Simulation summary

C8H16HgN6S2 in C2/c by r2SCAN+rVV10 -> n-type DOS effective mass 2.6 m_e, conduction band effective density of states N_c at room temperature 1.1e+20 cm⁻³, ΔE to next CB 0.00 eV, effective hole mass 11 m_e, hole DOS effective mass 7.8 m_e, 300 K effective density of valence-band states N_V 5.5e+20 cm⁻³
potassium palladium oxide (K3Pd2O4) in Cmcm by DFT-HSE06 -> theoretical minimum direct energy gap 0.69 eV